Formula, Symmetry, Case, Theory, Remark, Result
cubic CoNiZnGe, "F-43m, #216", -, MACE-MPA-0 (machine-learned potential), without LO-TO splitting, highest optical phonon frequency at Γ 197 cm-1
tetragonal LaYAuZn(110) surface, "P4mm, #99", film thickness 5.1 Å, hybrid DFT (HSE06), doubtful: it includes the strain energy of another functional's geometry, surface energy 1.0 J/m²
RuRh2Pt6, C2/m, "(100) surface, 8.2 Å film", DFT (PBEsol), -, electron work function 5.2 eV
rhombohedral Ni3Si4(11-20) surface, "R-3m, #166", film thickness 5.4 Å, DFT (PBEsol), -, electron work function 4.9 eV
orthorhombic SrAg2GeS4, "I222, #23", -, r2SCAN+SOC, -, hole effective mass m_h* harmonically averaged over directions 0.449 m0
orthorhombic GaAsO4(110) surface, "C222_1, #20", film thickness 10.0 Å, hybrid DFT (HSE06), -, surface energy 0.8 J/m²
monoclinic FeRu2Ni2Cu, "C2, #5", -, PET-OMat-S (machine-learned potential), not the ground state, polycrystalline transverse sound velocity 2.861 km s⁻¹; Debye temperature from elastic constants 413.1 K
tetragonal Zr2Sb, "I4/mmm, #139", "neutral V_Zr (5-fold site), 30-atom simulation cell, Zr-rich chemical potentials", DFT (r2SCAN), -, formation energy E_f 2.1 eV
orthorhombic SnSi4, "Imma, #74", "neutral Si_i, calculated in a cell of 50 atoms", DFT (r2SCAN), doubtful, total magnetic moment per cell 0.500 μ_B; largest atomic spin magnetic moment 0.108 μ_B
monoclinic Mg2Cd3Te5, "Cm, #8", "Sb_Cd (site 1 of 3), 1-in-9 replacement", DFT (r2SCAN), -, total magnetic moment per cell 0.995 μ_B; largest atomic spin magnetic moment 0.301 μ_B
cubic CaMgAl4, "F-43m, #216", "Cd_Al, 3.12% Cd substitution", DFT (r2SCAN), -, density of states N(E) averaged over approximately E_F ± 0.4 eV 0.465 states/eV per atom
MnNi5Zn6, Immm, "(001) surface, 11.3 Å film", DFT (r2SCAN), -, net spin moment 0.3 μB per atom
ZnC4H2O4, C2/c, "P substituting for C (next to 1 H), 6.25% P", hybrid DFT (HSE06), -, calculated ε(lowest unoccupied) − ε(highest occupied) 2.252 eV; total magnetic moment per cell 1 μ_B; largest atomic spin magnetic moment 0.157 μ_B
tetragonal FePtNi, "P4mm, #99", "neutral Fe_Pt (next to 5 Ni and 8 Pt), calculated in a cell of 24 atoms", DFT (PBEsol), -, density of states N(E) averaged over approximately E_F ± 0.4 eV 1.135 states/eV per atom; spin polarization near the Fermi level -43.11 %; total magnetic moment per cell 32.38 μ_B; largest atomic spin magnetic moment 3.139 μ_B
tetragonal TaMnIrRh, "I-4m2, #119", "Co_Mn, 1-in-8 replacement", hybrid DFT (HSE06), doubtful: it relaxed to a cell whose proportions differ from the given one's by over 8%, density of states N(E) averaged over approximately E_F ± 0.4 eV 0.276 states/eV per atom; spin polarization near the Fermi level 1.35 %; total magnetic moment per cell 2.377 μ_B; largest atomic spin magnetic moment 4.351 μ_B
GaInAs2, Pmc21, "(110) surface, 3.6 Å film", DFT (PBEsol), -, surface energy 0.5 J/m²